{"formula": "ZrPtSSe3", "case": "Y substitutional on Zr (Y_Zr) in a sheet, 1-in-6 replacement", "xc": "DFT (r2SCAN)", "cell parameter a [angstrom]": 3.715, "b [angstrom]": 6.179, "vertical distance between the top and bottom atoms [angstrom]": 3.290, "mean dopant-site bond length (CN = 6) [angstrom]": 2.787, "relative variation of the area per atom [%]": 0.592}
{"formula": "Li2MnTeO6", "sg": "R3", "xc": "DFT (r2SCAN)", "cell parameter a [angstrom]": 4.980, "c-axis length [angstrom]": 13.09}
{"formula": "Ti3Sn", "sg": "Pm-3n", "case": "Sb substitutional on Sn (Sb_Sn), 1-in-8 replacement", "xc": "DFT (r2SCAN)", "cell parameter a [angstrom]": 5.224, "mean dopant-site bond length (CN = 12) [angstrom]": 2.896, "per-atom volume change ΔV/V0 [%]": -0.181}
{"formula": "Ti10Ge3Si3", "sg": "P-62m", "xc": "DFT (r2SCAN)", "cell parameter a [angstrom]": 7.494, "c-axis length [angstrom]": 5.158}
{"formula": "BaGaBO3F2", "sg": "P63/m", "case": "Cd substitutional on Ga (Cd_Ga), 1-in-6 replacement", "xc": "DFT (r2SCAN)", "cell parameter a [angstrom]": 4.922, "c-axis length [angstrom]": 9.646, "mean dopant-site bond length (CN = 5) [angstrom]": 2.157, "per-atom volume change ΔV/V0 [%]": 1.897}
{"formula": "barium monosilicide (BaSi)", "sg": "Pnma", "measured": "BaSi (Cmcm): density = 4.433 g/cm³ (X-ray)", "xc": "DFT-PBEsol", "cell parameter a [angstrom]": 9.211, "b [angstrom]": 4.070, "c-axis length [angstrom]": 6.357, "density [g/cm3]": 4.610, "mean nearest-neighbor separation [angstrom]": 2.909, "shortest interatomic contact [angstrom]": 2.466}
{"formula": "rubidium hydrogen selenate (RbHSeO4)", "sg": "P1", "xc": "hybrid DFT (HSE06)", "cell parameter a [angstrom]": 4.660, "b [angstrom]": 7.738, "c-axis length [angstrom]": 10.78}
{"formula": "zinc metagermanate (ZnGeO3)", "sg": "Pnma", "xc": "DFT-PBEsol", "cell parameter a [angstrom]": 5.078, "b [angstrom]": 7.346, "c-axis length [angstrom]": 5.013, "density [g/cm3]": 6.606, "mean nearest-neighbor separation [angstrom]": 1.921, "mean bond length at the Ge site for 6-fold coordination [angstrom]": 1.913}
{"formula": "manganese aluminum (MnAl)", "sg": "Pm-3m", "case": "Mo substitutional on Mn (Mo_Mn), 1-in-16 replacement", "xc": "DFT (r2SCAN)", "cell parameter a [angstrom]": 3.041, "mean dopant-site bond length (CN = 8) [angstrom]": 2.652, "per-atom volume change ΔV/V0 [%]": 0.983}
{"formula": "Sr2PdZn5", "sg": "P21/m", "xc": "DFT-PBEsol", "cell parameter a [angstrom]": 4.473, "b [angstrom]": 9.053, "c-axis length [angstrom]": 8.407}
{"formula": "Ti4NbC4", "sg": "I4/m", "case": "B substitutional on C (B_C), 1-in-16 replacement", "xc": "DFT (r2SCAN)", "cell parameter a [angstrom]": 6.944, "c-axis length [angstrom]": 4.315, "mean dopant-site bond length (CN = 6) [angstrom]": 2.205, "per-atom volume change ΔV/V0 [%]": 0.598}
{"formula": "Mg12PSe11", "sg": "R3m", "xc": "DFT (r2SCAN)", "cell parameter a [angstrom]": 8.388, "c-axis length [angstrom]": 31.04}
{"formula": "Zr2Sn3S7Se3", "sg": "P1", "case": "Nb substitutional on Zr (Nb_Zr) (next to 6 S), 1-in-4 replacement", "xc": "r2SCAN+D3(BJ)", "cell parameter a [angstrom]": 3.690, "b [angstrom]": 8.821, "c-axis length [angstrom]": 11.49, "mean dopant-site bond length (CN = 6) [angstrom]": 2.510, "per-atom volume change ΔV/V0 [%]": -0.992}
{"formula": "TlCr3Se5", "sg": "P-1", "case": "Ni substitutional on Cr (Ni_Cr) (site 3 of 4), 1-in-12 replacement", "xc": "DFT-PBEsol", "remark": "doubtful", "cell parameter a [angstrom]": 3.612, "b [angstrom]": 10.05, "c-axis length [angstrom]": 11.16, "mean dopant-site bond length (CN = 6) [angstrom]": 2.466, "per-atom volume change ΔV/V0 [%]": -1.315}
{"formula": "PtPdSi", "sg": "Pm", "case": "Cu substituting for Pt (site 1 of 3), 1 in 12", "xc": "DFT (r2SCAN)", "cell parameter a [angstrom]": 6.417, "b [angstrom]": 3.535, "c-axis length [angstrom]": 6.498, "mean dopant-site bond length (CN = 4) [angstrom]": 2.439, "per-atom volume change ΔV/V0 [%]": -0.792}
{"formula": "GeSi7", "sg": "P-4m2", "xc": "DFT (r2SCAN)", "cell parameter a [angstrom]": 3.867, "c-axis length [angstrom]": 10.91}
{"formula": "α-silver gallium oxide", "case": "Se substitutional on Ag (Se_Ag), 1-in-7 replacement", "xc": "DFT (r2SCAN)", "cell parameter a [angstrom]": 2.980, "c-axis length [angstrom]": 18.69, "mean dopant-site bond length (CN = 2) [angstrom]": 2.080, "per-atom volume change ΔV/V0 [%]": 0.112}
{"formula": "TiPd6In", "sg": "P4/mmm", "xc": "DFT (r2SCAN)", "cell parameter a [angstrom]": 3.949, "c-axis length [angstrom]": 7.883}
{"formula": "Sn12GeSiO16", "sg": "P3m1", "xc": "DFT (r2SCAN)", "cell parameter a [angstrom]": 7.388, "c-axis length [angstrom]": 11.96}
{"formula": "HfPt2Ni", "sg": "P4/mmm", "case": "Fe substituting for Hf, 1 in 8", "xc": "DFT (r2SCAN)", "cell parameter a [angstrom]": 3.923, "c-axis length [angstrom]": 3.857, "mean dopant-site bond length (CN = 12) [angstrom]": 2.727, "per-atom volume change ΔV/V0 [%]": -1.240}
{"formula": "hexagonal tungsten disilicide", "sg": "P6222", "case": "S substitutional on Si (S_Si), with 5.56% sulfur", "xc": "DFT (r2SCAN)", "cell parameter a [angstrom]": 4.585, "c-axis length [angstrom]": 6.650, "mean dopant-site bond length (CN = 10) [angstrom]": 2.645, "per-atom volume change ΔV/V0 [%]": 0.855}
{"formula": "CdHgZn2Se4", "sg": "P1", "xc": "DFT (r2SCAN)", "cell parameter a [angstrom]": 4.166, "b [angstrom]": 7.203, "c-axis length [angstrom]": 7.291}
{"formula": "TiIn2", "sg": "Cmmm", "xc": "DFT (r2SCAN)", "cell parameter a [angstrom]": 4.261, "b [angstrom]": 13.12, "c-axis length [angstrom]": 4.342, "density [g/cm3]": 7.592, "mean nearest-neighbor separation [angstrom]": 2.945, "shortest interatomic contact [angstrom]": 2.881}
{"formula": "Ba3W2O9", "sg": "R-3c", "case": "Al substitutional on W (Al_W), 1-in-4 replacement", "xc": "hybrid DFT (HSE06)", "cell parameter a [angstrom]": 10.22, "c-axis length [angstrom]": 13.83, "mean dopant-site bond length (CN = 3) [angstrom]": 1.844, "per-atom volume change ΔV/V0 [%]": -0.642}
{"formula": "SmCoSi3", "sg": "Fmm2", "case": "Sr substituting for Sm, 1 in 6", "xc": "DFT-PBEsol", "cell parameter a [angstrom]": 5.725, "b [angstrom]": 5.733, "c-axis length [angstrom]": 9.569, "mean dopant-site bond length (CN = 17) [angstrom]": 3.140, "per-atom volume change ΔV/V0 [%]": 0.833}
{"formula": "stannite Cu2ZnSiTe4", "sg": "I-42m", "case": "C substitutional on Si (C_Si), 1-in-5 replacement", "xc": "DFT (r2SCAN)", "cell parameter a [angstrom]": 5.945, "c-axis length [angstrom]": 11.76, "mean dopant-site bond length (CN = 4) [angstrom]": 2.276, "per-atom volume change ΔV/V0 [%]": -2.216}
{"formula": "La2Co5B4", "sg": "Fmmm", "case": "Fe substitutional on Co (Fe_Co) (site 2 of 3), 1-in-15 replacement", "xc": "DFT (r2SCAN)", "cell parameter a [angstrom]": 5.177, "b [angstrom]": 9.560, "c-axis length [angstrom]": 10.64, "mean dopant-site bond length (CN = 4) [angstrom]": 2.019, "per-atom volume change ΔV/V0 [%]": 0.016}
{"formula": "MoPd12Au3", "sg": "P4/mmm", "case": "Ni substituting for Au (site 2 of 2), 1 in 6", "xc": "DFT-PBEsol", "cell parameter a [angstrom]": 3.896, "c-axis length [angstrom]": 15.62, "mean dopant-site bond length (CN = 12) [angstrom]": 2.737, "per-atom volume change ΔV/V0 [%]": -1.154}
{"formula": "La4PtPd3", "sg": "Pmm2", "case": "In substitutional on Pd (In_Pd) (site 2 of 3), with 8.33% indium", "xc": "DFT (r2SCAN)", "cell parameter a [angstrom]": 3.986, "b [angstrom]": 4.649, "c-axis length [angstrom]": 11.21, "mean dopant-site bond length (CN = 9) [angstrom]": 3.200, "per-atom volume change ΔV/V0 [%]": 1.713}
{"formula": "Y8BTe4Se3", "sg": "R-3m", "case": "P substitutional on Te (P_Te) (site 1 of 2), 1-in-8 replacement", "xc": "DFT (r2SCAN)", "cell parameter a [angstrom]": 8.289, "c-axis length [angstrom]": 20.76, "mean dopant-site bond length (CN = 6) [angstrom]": 3.056, "per-atom volume change ΔV/V0 [%]": -1.672}
{"formula": "PdCu19", "sg": "P4/mmm", "xc": "DFT (r2SCAN)", "remark": "doubtful: the k-mesh, or the interpolation on it, may be too coarse", "cell parameter a [angstrom]": 3.617, "c-axis length [angstrom]": 17.77}
{"formula": "L12 VIr3", "case": "Fe substitutional on Ir (Fe_Ir), with 4.17% iron", "xc": "DFT (r2SCAN)", "cell parameter a [angstrom]": 3.799, "mean dopant-site bond length (CN = 12) [angstrom]": 2.647, "per-atom volume change ΔV/V0 [%]": -0.821}